Crystal & Method & C-Cl distance in the transition state (breaking bond) [Å] & Magnitude of the transition state's imaginary frequency (rigid slab) [cm-1] & Net Bader charge on the adsorbate in the transition state [e] & Zero-point correction to the forward barrier [eV] \\
\hline
CH$_3$Cl* → CH$_3$* + Cl* on Al/Cu-terminated θ-CuAl$_2$(101) & rev-vdW-DF2 & 2.18 & 391 & -0.41 & -0.06 \\